DFT results

bare (10-10) face of AlN, surface Al atom (bonded to 3 N, and to N of the adsorbate; level with the adsorbate-free surface's top heavy atom) beside intact adsorbed HNMe2, adsorbed at a surface density of 1.08 × 10¹⁴ per cm² by r²SCAN+rVV10 → shortest Al-N bond distance 1.79 Å, distance from Al to its farthest bonded N neighbor 1.89 Å, length of the Al-N bond to the adsorbed species 1.99 Å
(111)-oriented CoSi2 with a bare surface ending in the atomic planes Si, Co, Si, Al atom (in CH3Al; bonded to C, and to 3 Si and 3 Co of the surface) of reacted AlMe3 (split into CH3Al (on Co and Si) and 2 × CH3 (on Si)), adsorbed at a surface density of 0.91 × 10¹⁴ per cm² by r²SCAN ΔSCF on r²SCAN+rVV10 geometries (remark: not checked against measurements; other products may be lower) → core-level Al 2p3/2 binding-energy shift (relative to Al bonded to 3 C in gaseous AlMe3, after adding the adsorbate-free surface's work function) -1.45 eV, initial-state part of the Al 2p3/2 shift (relative to Al bonded to 3 C in gaseous AlMe3, after adding the adsorbate-free surface's work function) 1.81 eV, final-state (screening) part of the Al 2p3/2 shift (relative to Al bonded to 3 C in gaseous AlMe3, after adding the adsorbate-free surface's work function) -3.26 eV
methylated amorphous SiO2 (a model of SiOCH), with 2.8 Si-CH3 and 1.4 OH per nm², tricarbonyl(trimethylenemethane)ruthenium adsorbed on a full inhibitor layer of (dimethylamino)dimethyl(3,3,3-trifluoropropyl)silane (bound by SiMe2(C2H4CF3)(NMe2) + H* → SiC5H10F3* + C2H7N; 0.7 per nm²), 1.45 nm² cell, gas at 10 Pa by transition-state theory on ωB97M-V//r²SCAN+rVV10 (remark: not checked against measurements; one patch of a glass that a learned potential made; the slab may have a lower form; with estimated vibrations) → common logarithm of the fraction of sites occupied by the intact molecule at equilibrium at 250 °C, disregarding reactions -8.4
N5Ta3 [Cmcm], P_N, 8f Wyckoff site, 4 Ta neighbours at a mean 2.12 Å, Δμ_P = -0.37 eV, Δμ_N = -1.02 eV by r²SCAN with HSE06 band edges (remark: not checked against measurements) → defect formation energy at the valence band maximum (q = +5) -4.66 eV, defect formation energy at the valence band maximum (q = +4) -3.62 eV, defect formation energy at the valence band maximum (q = +3) -1.78 eV, defect formation energy at the valence band maximum (q = +2) 0.43 eV, defect formation energy at the valence band maximum (q = 0) 3.44 eV
zinc-blende AlP [F-43m], H_P, 1E20 defects/cm3 of charge +2, H relaxes away from the ideal site, phonon scattering by carriers not included by HSE06 (partly with r²SCAN force constants) + T-matrix and Boltzmann transport (remark: the same calculation in r2SCAN missed its lab check on dopants that give free carriers; the defect's scattering is probably a little low) → lattice thermal conductivity suppression (1 − κ_L/κ_L,0) at room temperature 62 %, added lattice thermal resistivity Δ(1/κ_L) at room temperature 16 m K/kW
Cl–Ge pair (neutral atoms, isolated), positive sign corresponds to δ+ on Ge, lowest electronic state obtained by scalar-relativistic r²SCAN → dipole at 0.5 Å internuclear separation -3.45 D, dipole at 0.6 Å internuclear separation -0.58 D, dipole at 0.7 Å internuclear separation -1.39 D, dipole at 0.8 Å internuclear separation -1.76 D, dipole at 0.9 Å internuclear separation -2.11 D, dipole at 1 Å internuclear separation -2.45 D
non-crystalline Si3N4 with 4.3 surface NH2 and 4.3 surface NH per square nanometer, reaction [CH3O3S]* + MoO2Cl2 → Cl* + [CH3O3S]MoO2Cl at a full inhibitor layer of methanesulfonic acid (bound by MeSO3H + NH2* → CH3SO3* + NH3; 3.4 per nm²), A = 1.16 nm² per cell by r²SCAN+rVV10 (remark: not checked against measurements; from a constrained structure, not a true saddle; its edge-sharing tetrahedra may be unusually reactive; one patch of a glass that a learned potential made; the slab has a lower form) → energy of the transition state with respect to the separated reactants 1.63 eV, activation barrier from the adsorbed state 2.43 eV
gas-phase reaction GaBr3(AsH3) → GaBr3 + AsH3 by a collision-limit estimate on ωB97M(2)//PBE0-D3(BJ) (remark: not checked against measurements) → log10(k∞,max/s⁻¹) at 200 °C 11.7, log10(k∞,max/s⁻¹) at 300 °C 12.7